Computed values

hexagonal FrLuO2 in P6_3/mmc, No. 194
functional: GGA-PBEsol
elastic constant C13: 35.37 GPa
elastic constant C33: 165.6 GPa
elastic constant C44: 23.39 GPa
Poisson's ratio (Hill average): 0.283
longitudinal speed of sound in a polycrystal: 3.929 km/s
transverse speed of sound in a polycrystal: 2.161 km/s

rhombohedral Ge2SeTe in R3m, No. 160
functional: rVV10
elastic constant C13: 18.48 GPa
elastic constant C33: 32.74 GPa
elastic constant C44: 6.96 GPa
Poisson's ratio (Hill average): 0.331

trigonal ScTlGeI6 in P312, No. 149
functional: GGA-PBEsol
elastic constant C13: 11.27 GPa
elastic constant C33: 14.72 GPa
elastic constant C44: 7.73 GPa
Poisson's ratio (Hill average): 0.324
longitudinal speed of sound in a polycrystal: 2.178 km/s
transverse speed of sound in a polycrystal: 1.111 km/s

rhombohedral MgLaAg2 in R-3m, No. 166
functional: HSE
elastic constant C13: 40.99 GPa
elastic constant C33: 57.43 GPa
elastic constant C44: 23.64 GPa
Poisson's ratio (Hill average): 0.325
longitudinal speed of sound in a polycrystal: 3.516 km/s
transverse speed of sound in a polycrystal: 1.789 km/s